r2SCAN meta-GGA run on Zn3Zr [Pm-3m], neutral Zn-on-Zr antisite defect (Zn_Zr), simulation box of 32 atoms finished: average outward movement of the atoms coordinating the defect site = -0.030 Å, greatest distance moved by any host atom = 0.030 Å